| crystal | symmetry | system | method | remark | result |
|---|---|---|---|---|---|
| cubic nickel disilicide | Fm-3m | silicon-site platinum (Pt(Si)) | DFT-r2SCAN | not checked against measurements; may not be converged with the cell's size | solution energy of Pt relative to bulk Pt and bulk Si -1.37 eV |
| Ni atom dissolved interstitially in amorphous InGaZnO4 | - | charge +2, Fermi level at mid-gap, mean over cells' lowest sites | DD-PBE0 on r2SCAN geometries | not checked against measurements; a learned potential made the glass | solution energy with a gas-phase Ni atom as reference -6.27 eV |
| RuTi | Pm-3m | Ni on Ru's site, rich limits set by the pure elements or spontaneous vacancies, ignoring other compounds | optB86b-vdW on r2SCAN geometries | not checked against measurements | solution energy of Ni under Ru-rich conditions, relative to bulk Ni 1.06 eV; solution energy of Ni under Ti-rich conditions, relative to bulk Ni -0.47 eV |
| cubic platinum | Fm-3m | S at a vacancy trap site, S next to 8 Pt, including the vacancy's formation, S taken from H2S with release of H2 | DFT-r2SCAN | not checked against measurements; run without spin, though r2SCAN would give the crystal moments | heat of solution without zero-point correction 1.34 eV; heat of solution with zero-point correction 1.25 eV |
| hexagonal palladium silicide | P-62m | Cl bound to the Pd vacancy, the lowest of the inequivalent Pd sites, Cl next to 6 Pd and 5 Si, host Si displaced off the lattice sites, including the vacancy's formation, Cl taken from HCl with release of H2, removed Pd referred to the pure element | PBEsol on rescaled r2SCAN geometries | not checked against measurements | heat of solution without zero-point correction 3.67 eV; solution energy including r2SCAN zero-point energy 3.66 eV |
| non-crystalline SiO2 with 1 mol of OH per 6 mol of Si (simulation cell Si36O75H6) | - | one NO molecule, at one cell's lowest site, centred 3.09 Å from the nearest atom of the undisturbed glass, closest contact N to H 2.79 Å | r2SCAN on r2SCAN+rVV10 geometries | not checked against measurements; the glass is a bond-switching model; the search can miss sites where the gas takes an electron or reacts | energy of solution from the gas phase (negative if energetically favourable) -0.12 eV |
| hexagonal tungsten carbide | P-6m2 | carbon-site palladium (Pd(C)), rich limits set by the pure elements or spontaneous vacancies, ignoring other compounds | RPBE on r2SCAN geometries | not checked against measurements | solution energy of Pd under W-rich conditions, relative to bulk Pd 7.36 eV; solution energy of Pd under C-rich conditions, relative to bulk Pd 7.77 eV |
| TaSi2 | P6222 | interstitial Cr | optB86b-vdW on r2SCAN geometries | not checked against measurements | Cr defect formation energy (reference: elemental bulk Cr) 2.79 eV |
| cubic tungsten | Pm-3n | hafnium at a substitutional site (Hf(W)), the lowest of the inequivalent sites | DFT-r2SCAN | not checked against measurements | Hf defect formation energy (reference: elemental bulk Hf) 0.11 eV |
| an extra Co atom in amorphous Ta2O5 | - | charge +3, Fermi level at mid-gap, mean over cells' lowest sites | DFT-r2SCAN | not checked against measurements; a learned potential made the glass | solution energy with respect to elemental bulk Co 0.10 eV; solution energy with a gas-phase Co atom as reference -4.53 eV |
| cubic rhodium aluminide | Pm-3m | rhodium-site silver (Ag(Rh)), rich limits set by the pure elements or spontaneous vacancies, ignoring other compounds | PBEsol on r2SCAN geometries | not checked against measurements | solution energy of Ag under Rh-rich conditions, relative to bulk Ag 2.66 eV; solution energy of Ag under Al-rich conditions, relative to bulk Ag 0.73 eV |
| MoN | Pnma | C trapped at a vacancy of Mo, C next to 1 N, host N displaced off the lattice sites, including the vacancy's formation, C taken from diamond, removed Mo referred to the pure element | PBEsol on rescaled r2SCAN geometries | not checked against measurements; the defect's cell may have distorted, which slightly raises its energy | heat of solution without zero-point correction 4.06 eV |
| hexagonal tantalum nitride | P-62m | indium interstitial defect (In(i)) | RPBE on r2SCAN geometries | not checked against measurements; may not be converged with the cell's size; it pushes an atom of N off its site | In defect formation energy (reference: elemental bulk In) 11.44 eV |
| interstitial Ir atom in organosilicate glass (SiCOH) with one methyl per three Si atoms | - | charge +2, Fermi level at mid-gap, mean over cells' lowest sites | r2SCAN+rVV10 on r2SCAN geometries | not checked against measurements; the glass is a bond-switching model | solution energy with respect to elemental bulk Ir 7.94 eV; solution energy with a gas-phase Ir atom as reference 0.36 eV |
| additional rhodium atom in an amorphous Si-rich SiN:H matrix with 13 atomic percent hydrogen | - | charge 0, mean over cells' lowest sites | PBEsol on r2SCAN geometries | not checked against measurements; the glass is a bond-switching model | solution energy with respect to elemental bulk Rh 0.73 eV; solution energy with a gas-phase Rh atom as reference -5.94 eV |
| RuAl | Pm-3m | V on Al's site, rich limits set by the pure elements or spontaneous vacancies, ignoring other compounds | PBEsol on r2SCAN geometries | not checked against measurements | solution energy of V under Ru-rich conditions, relative to bulk V -1.23 eV; solution energy of V under Al-rich conditions, relative to bulk V 0.02 eV |
| an extra Sb atom in amorphous Ta4N | - | relaxed from the largest voids, mean over sites | RPBE on r2SCAN geometries | not checked against measurements; a learned potential made the glass; the glass settled further at some sites | solution energy with respect to elemental bulk Sb 0.05 eV |
| cubic Mo3Al | Pm-3n | molybdenum-site sodium (Na(Mo)) | DFT-r2SCAN | not checked against measurements | solution energy of Na relative to bulk Na and bulk Mo 3.89 eV |
| tetragonal niobium trialuminide | I4/mmm | niobium-site silicon (Si(Nb)), rich limits set by the pure elements or spontaneous vacancies, ignoring other compounds | optB86b-vdW on r2SCAN geometries | not checked against measurements | solution energy of Si under Nb-rich conditions, relative to bulk Si 3.82 eV; solution energy of Si under Al-rich conditions, relative to bulk Si 2.14 eV |
| Rh atom dissolved interstitially in amorphous Ta36Si14N50 | - | relaxed from the largest voids, mean over sites | PBEsol on r2SCAN geometries | not checked against measurements; a learned potential made the glass; the glass settled further at some sites; an estimate, as the glass settled further at some sites | solution energy with respect to elemental bulk Rh -0.17 eV |
| amorphous GeO2 | - | one triplet O2 molecule, at one cell's lowest site, centred 3.15 Å from the nearest atom of the undisturbed glass, closest contact O to O 3.05 Å | rev-vdW-DF2 on r2SCAN+rVV10 geometries | not checked against measurements; a learned potential made the glass; the search can miss sites where the gas takes an electron or reacts | energy of solution from the gas phase (negative if energetically favourable) -0.27 eV |
| an extra Ag atom in phosphosilicate glass with one P to eight Si | - | charge +2, Fermi level at mid-gap, mean over cells' lowest sites | HSE06 on r2SCAN geometries | not checked against measurements; the glass is a bond-switching model; an electronic state is unsure | solution energy with a gas-phase Ag atom as reference 2.47 eV |
| GeSe2 in non-crystalline form | - | one CO molecule, at one cell's lowest site, centred 1.74 Å from the nearest atom of the undisturbed glass, closest contact C to Se 3.22 Å | rev-vdW-DF2 on r2SCAN+rVV10 geometries | not checked against measurements; a learned potential made the glass; counted from a lower form of the glass | energy of solution from the gas phase (negative if energetically favourable) -0.29 eV |
| an extra Au atom in amorphous La2O3 | - | charge 0, mean over cells' lowest sites | DFT-r2SCAN | not checked against measurements; a learned potential made the glass; charge or spin leaves the guest in some cells; the glass settled further in some cells | solution energy with respect to elemental bulk Au 2.17 eV; solution energy with a gas-phase Au atom as reference -1.26 eV |